First-principles data

r2SCAN+rVV10 predicts that SrCaS₂ (space group P4/mmm) has a mean atomic volume of 25.2 Å3/atom.
r2SCAN meta-GGA gives LiPt (space group Fd3̄m) a density of 11.86 g cm⁻³, a decomposition energy (negative if stable) of 222 meV atom⁻¹, an E_coh per atom of 4.05 eV per atom and a total density of states (TDOS) at EF of 1.02 per eV per atom.
AFQMC on cohesion (against r2SCAN+rVV10) gives Ca4SbPO (space group I4mm) an auxiliary-field quantum Monte Carlo correction to the cohesive energy of -0.34 eV per atom.
HSE06 hybrid DFT gives PbLuO₂Br (space group Cmcm) a calculated bandgap energy of 3.29 eV.
r2SCAN meta-GGA predicts that Cs2CoVCl6 (space group P-3m1) has a ΔEf of -1.83 eV per atom.
r2SCAN meta-GGA predicts that Ba₃Ir₄In₄ (space group I4̄3m) has a density of 9.56 g cm⁻³, an E_coh per atom of 4.44 eV per atom and a total density of states (TDOS) at EF of 0.90 per eV per atom.
DD-r2SCANH with spin-orbit coupling gives hafnon (HfSiO₄) a DD-r2SCANH minimum direct gap minus fundamental gap of 0.40 eV.
HSE06 hybrid DFT predicts that CsHgSbTe₃ (space group P2₁/m) has a calculated bandgap energy of 1.45 eV.
HSEsol gives MgAgAs (space group F4̄3m) a calculated bandgap energy of 0.00 eV.
r2SCAN meta-GGA gives Eu₂Co₃RuP₄ (space group C222) a magnetic moment of 1.51 μ_B/atom.
r2SCAN+U gives FeMoO₄Br (space group Imm2) a magnetic moment of 0.00 μ_B/atom.
r2SCAN meta-GGA gives CuVO₂ (space group C2/m) a magnetic moment of 0.00 μ_B/atom.
r2SCAN meta-GGA predicts that LaYMn₆Si₅ (space group I4mm) has a ΔEf of -0.50 eV per atom.
r2SCAN+rVV10 gives matlockite-type CaBrF a ΔEf of -3.33 eV per atom.
G₀W₀@r2SCAN, before the exciton predicts that Ca₂SiB₂O₇ (space group P4̄2₁m) has a one-shot GW bandgap before subtracting the exciton binding energy of 9.07 eV.
PBE+U predicts that BiCrO3 (space group C2) has a ΔEf of -1.68 eV per atom.